First-principles data

anti-CdI2-type dititanium oxide was studied in GFN1-xTB (tight binding), where its lowest Γ-point phonon frequency excluding acoustic modes (imaginary reported as negative) equals 156.5 1/cm.
LaNi2PbSi (#107) was studied in PET-OMat-S (machine-learned potential), where its lowest Γ-point phonon frequency excluding acoustic modes (imaginary reported as negative) equals -34.99 1/cm.
Within LDA, Al2NP (R3m) (+3% biaxial strain in the (0001) plane, other dimensions held) is found to have a lowest Γ-point phonon frequency excluding acoustic modes (imaginary reported as negative) of 152.7 1/cm.
RbAgO (#129) was studied in PBEsol, where its lowest Γ-point phonon frequency excluding acoustic modes (imaginary reported as negative) equals -66.50 1/cm.
TiMoAlC (P-3m1) (at 4 GPa) was studied in PBEsol, where its lowest Γ-point phonon frequency excluding acoustic modes (imaginary reported as negative) equals 98.30 1/cm.
Within PBEsol, 2H-zinc selenide is found to have a lowest Γ-point phonon frequency excluding acoustic modes (imaginary reported as negative) of 54.66 1/cm.
Within r²SCAN, hcp lithium (#194) is found to have a lowest Γ-point phonon frequency excluding acoustic modes (imaginary reported as negative) of 122.4 1/cm.
Within Tersoff (force field), SiGe (#186) (biaxial ε_∥ = -4.5%, (11-20) plane) is found to have a lowest Γ-point phonon frequency excluding acoustic modes (imaginary reported as negative) of 67.19 1/cm.
Within GFN1-xTB (tight binding), CuPt-ordered GaAlAs2 (R3m) is found to have a lowest Γ-point phonon frequency excluding acoustic modes (imaginary reported as negative) of 43.93 1/cm.
ScZnTlC2 (#115) was studied in MACE-MPA-0 (machine-learned potential), where its lowest Γ-point phonon frequency excluding acoustic modes (imaginary reported as negative) equals -58.82 1/cm.
Within PBEsol, wurtzite AlP (P63mc) (on the lattice of GaP) is found to have a lowest Γ-point phonon frequency excluding acoustic modes (imaginary reported as negative) of 95.94 1/cm and an average high-frequency dielectric constant of 8.410. In the lab, unstrained AlP (sphalerite, F-43m) shows an electronic permittivity of 7.5 (derived from refractive index measurements).
Within MACE-MPA-0 (machine-learned potential), In6PAs5 (#6) is found to have a lowest Γ-point phonon frequency excluding acoustic modes (imaginary reported as negative) of 40.87 1/cm.